formula	case	theory	remark	result
Co(iPr-dad)2 adsorbed on Al/Co-terminated CoAl(110)	iPr-dad: 1,4-diisopropyl-1,4-diazabutadiene	rev-vdW-DF2	-	longest Co–N bond in the adsorbed species 2.03 Å; longest C–N bond in the adsorbed species 1.52 Å; intra-adsorbate C–H bond length 1.18 Å
Co(iPr-amd)2 adsorbed on Co/Si-terminated CoSi(100)	iPr-amd: N,N'-diisopropylacetamidinate	rev-vdW-DF2	close to its periodic image, so may depend on the cell's size	longest Co–N bond in the adsorbed species 2.19 Å